Computed values

a free-standing (010) film of 4 cation layers cut from polar orthorhombic (Pca21) HfO2, polar axis c, with 2 × (O replaced by 2 F) on each face per 26 Å² cell / r²SCAN+rVV10 (remark: not checked against measurements; it may have no barrier to the lower form; only metastable) / total energy referenced to the monoclinic (P21/c) bulk crystal and isolated HF and H2O at T = 0 K: -337.9 meV per cation / energy relative to the most stable structure found for this film: 161 meV per cation